compound	system	theory	Hirshfeld charge on the In atom [e]	Hirshfeld charge on the hexafluoroacetylacetonato ligand [e]	Hirshfeld spin population on the In atom	Hirshfeld spin population on the hexafluoroacetylacetonato ligand
gaseous In(hfac)⁺	doublet, cation of: (hexafluoroacetylacetonato)indium	ωB97X-D3(BJ)	0.69	0.31	0.01	0.99